1. methylated amorphous SiO2 (a model of SiOCH), with 2.8 Si-CH3 and 1.4 OH per nm², imidazole adsorbed, 1.45 nm² cell: transition-state theory on HSE06-D3(BJ)//r²SCAN+rVV10 (remark: not checked against measurements; one patch of a glass that a learned potential made; the slab may have a lower form) activation energy for molecular desorption from the Arrhenius equation at 250 °C 1.04 eV, base-10 logarithm of the rate constant for desorption of the intact molecule in s⁻¹ at 150 °C 5.1, base-10 logarithm of the rate constant for desorption of the intact molecule in s⁻¹ at 250 °C 7.5, base-10 logarithm of the rate constant for desorption of the intact molecule in s⁻¹ at 350 °C 9.1, base-10 logarithm of the rate constant for desorption of the intact molecule in s⁻¹ at 450 °C 10.2